Calculated properties

| crystal | symmetry | functional | density of states at the Fermi level with spin-orbit coupling [per eV per atom] |
|---|---|---|---|
| HfZrGa2 | I-4m2 | r2SCAN meta-GGA | 0.43 |
| La4AlTe3 | P2/c | r²SCAN+rVV10 | 0.40 |
| AgGa11Sn | C2/m | r2SCAN meta-GGA | 0.36 |
| monoclinic Ca3NiSb3 | C2/m, No. 12 | r²SCAN+rVV10 | 0.39 |